| crystal | symmetry | functional | 300 K lattice-scattering resistivity in the basal plane [micro-ohm cm] | phonon contribution to the c-axis resistivity at room temperature [micro-ohm cm] | electron-phonon coupling strength λ | mean free path of electrons at room temperature [nm] |
|---|---|---|---|---|---|---|
| TiAg2In | P4mm | r²SCAN | 22.24 | 21.56 | 0.328 | 6.707 |